Calculated properties

| compound | symmetry | system | theory | result |
|---|---|---|---|---|
| CsHPtF6 | C2, #5 | - | HSE | calculated widest gap near the Fermi level 4.502 eV; calculated gap between filled and empty levels 4.502 eV |
| intermetallic Nb5W3 | P4/mmm, #123 | (110) slab, 11.4 Å film | GGA-PBEsol | density of states within about 0.2 eV of the Fermi level 0.956 states/eV per atom |
| BaRuZnP | P4/nmm | (100) surface, 5.9 Å film | GGA-PBEsol | density of states within about 0.2 eV of the Fermi level 0.645 states/eV per atom |
| intermetallic Ir2Ga | P2/m, #10 | Pd substituting for Ir (next to 6 Ga and 7 Ir), 1 in 16 | HSE | density of states within about 0.4 eV of the Fermi level 0.345 states/eV per atom |
| HfTiMo2N4 (hafnium titanium molybdenum nitride) | C2/m, #12 | - | GGA-PBEsol | elastic Debye temperature 688.8 K |
| Sc2MnAlC (scandium manganese aluminum carbide) | C2/m, #12 | - | WC | density of states within about 0.4 eV of the Fermi level 0.444 states/eV per atom |
| YSc2In2N5 (yttrium scandium indium nitride) | I4/mmm, #139 | (110) slab, 7.0 Å film | PET-OMAD-S (machine-learned potential) | surface energy 0.99 J/m² |
| intermetallic Mg5Hf3 | P4/mmm, #123 | (110) slab, 8.8 Å film | MS0 | work function 3.66 eV |